Calculated properties

| formula | functional | remark | result |
|---|---|---|---|
| decomposition of adsorbed CCO to adsorbed CO and adsorbed atomic carbon on the Ru(10-15) surface | optB88-vdW//rev-vdW-DF2 | the same calculation in rev-vdW-DF2 missed its lab check | activation barrier from the adsorbed reactant 0.54 eV |
| splitting of Zn(C2H5)F* into co-products ZnF* and C2H5* on the (111) face of iridium | r2SCAN+rVV10//rev-vdW-DF2 | the same calculation in rev-vdW-DF2 missed its lab check | activation barrier from the adsorbed reactant 0.18 eV; energy of the transition state relative to the gas-phase reactant -1.58 eV |
| the reaction MoBr2* → MoBr* + Br* on Mo(111) | RPBE//rev-vdW-DF2 | the saddle is mainly another motion than the bond's breaking | activation barrier from the adsorbed reactant 0.39 eV |
| splitting of CH3C(CH3)(O)NC(CH3)N* into co-products CH3C(CH3)O* and CH3C(N)N* on the (111) face of copper | RPBE//rev-vdW-DF2 | - | activation barrier from the adsorbed reactant 0.95 eV |